First-principles data

the reaction NHN* → NH* + N* on Mo(110) by harmonic transition-state theory on r²SCAN+rVV10//rev-vdW-DF2 (remark: the same calculation in rev-vdW-DF2 missed its lab check on barriers) => log10 of the forward rate constant in s⁻¹ at 200 °C 9.8, log10 of the forward rate constant in s⁻¹ at 300 °C 10.5, log10 of the forward rate constant in s⁻¹ at 400 °C 10.9, log10 of the reverse rate constant in s⁻¹ at 300 °C, per site at unit coverages -10.3
protonation of adsorbed acac by N$_{2}$H$_{4}$* to form Hacac* and NH$_{2}$NH* on Ru(0001), Hacac: acetylacetone (enol), acac: acetylacetonate by harmonic transition-state theory on rev-vdW-DF2 (remark: this method missed its lab check on barriers; close to its periodic image, so may depend on the cell's size; a lower minimum lies just before the saddle) => log₁₀(k$_{1}$/s⁻¹), forward step, per site with θ = 1 for each adsorbed reactant, T = 200 °C 11.8, log₁₀(k$_{1}$/s⁻¹), forward step, per site with θ = 1 for each adsorbed reactant, T = 300 °C 11.8, log₁₀(k$_{1}$/s⁻¹), forward step, per site with θ = 1 for each adsorbed reactant, T = 400 °C 11.9